{"formula": "KRbGa2F6", "sg": "P1", "xc": "HSE06 hybrid DFT", "calculated E_g [eV]": 6.23}
{"formula": "ordered Mg0.25Zn0.75Se", "sg": "#156", "xc": "evGW0@r²SCAN", "calculated E_g [eV]": 3.03}